Simulation summary

Q: What does HSE06 give for a C atom (bonded to 3 C at 1.57 Å; 0.4 Å from the defect's centre; 3.5 Å into the 4H-SiC from the interface at the C face (000-1) of 4H-SiC) at a Si vacancy (charge +1; spin moment 1 μB; 3.9 Å into the 4H-SiC from the interface at the C face (000-1) of 4H-SiC) in a stack of SiO₂ on 4H-SiC(0001) and (000-1) (model 4) (remark: one small model of the interface; atoms move off their sites)?
A: The ground-state IAO charge of C is -0.04 e.